When KAgTe in P4/nmm, no. 129 (+1% [100] uniaxial strain) is calculated with PET-MAD-S 1.6+D3(BJ) (machine-learned potential), the energy difference ΔE with respect to the unstrained lattice is 0.363 meV/atom and the longitudinal stress in uniaxial tension (+) or compression (−) is 0.405 GPa.
We ran HSE on TiWO5 in Pmn21 and found that its calculated minimum direct band gap is 3.196 eV.
We ran GGA-PBEsol on CsAsBr4 in Cmmm and found that its lowest optical phonon frequency at Γ (imaginary shown as negative) is -79.27 1/cm, its average ε∞ is 4.028 and its zero-frequency electronic refractive index (directional average) is 2.007.
When HfZr2TiO8 in Pm, no. 6 (-0.5% [001] uniaxial strain) is calculated with GGA-PBEsol, the unit-cell parameter a is 6.365 Å, the lattice constant b is 3.949 Å, the unit-cell parameter c is 9.415 Å, the density ρ is 3.766 g/cm^3, the mean nearest-neighbor separation is 1.933 Å and the minimum first-shell distance around O is 1.800 Å.